Simulation summary

(10-1)-oriented HgPd3Te4 surface in C2/m, no. 12
functional: r2SCAN+rVV10
workfunction: 5.0 eV

W2RuC in P63/mmc
functional: r2SCAN
formation energy per atom: 0.0 eV atom⁻¹